DFT results

Crystal; Space group; System; Theory; Remark; Result
Y substituting for Zr paired with an O vacancy at the 180° domain wall on (010) in polar orthorhombic (Pca2₁) ZrO2; -; Pbca-type wall reversing the tetragonal pattern but keeping polar-layer registry, q = +1 complex involving a 3-coordinate O site, at (0, 0, 0) and (0.25, -0.25, -0.25) in the paraelectric parent cell, one per 54 Å² of wall; HSE06 on r2SCAN+rVV10 geometries; "not checked against measurements; the defect partly reverses its neighbours; the defect changes its form as the wall passes; uncorrected for its images' field, which can attract the wall"; magnitude of the defect energy difference between the two domains 0.150 eV
alpha-quartz SiO2; -; vanadium replacing Si, charge 0, spin 1/2, about C2 symmetry, nucleus: O with 1 Si at 1.61 Å and 1 V at 1.77 Å, 1.77 Å from the atom with the most spin, mean of 2 alike; r2SCAN on HSE06 geometries; -; "e²qQ/h for ¹⁷O -3.34 MHz; spin-up minus spin-down electron count in the atom's Voronoi cell 0.021 electrons"
clean Mo(110) surface; -; inhibitor layer of p-toluidine (bound by toluidine → C7H8N* + ½ H2), slab cell with a surface area of 1.54 nm²; optB88-vdW//r2SCAN+rVV10; r2SCAN+rVV10 missed its lab check on layers' densities and losses; "stepwise reaction energy per added molecule for a coverage increase from 0 to 0.7 molecules/nm² -3.10 eV; stepwise reaction energy per added molecule for a coverage increase from 0.7 to 1.3 molecules/nm² -2.75 eV; stepwise reaction energy per added molecule for a coverage increase from 1.3 to 2 molecules/nm² -1.96 eV; stepwise reaction energy per added molecule for a coverage increase from 2 to 2.6 molecules/nm² 0.51 eV"
TaN; P-6m2, No. 187; freestanding 0.75-nm-diameter nanowire oriented along the [2-1-10] direction, 12 atoms per unit cell, composition Ta6N6; r²SCAN; "not checked against measurements; magnetic here, unlike the bulk, perhaps spuriously"; "excess energy with respect to bulk at 0 K 1.235 eV per atom; excess energy normalized by the nominal surface area at 0 K 3.44 J m-2"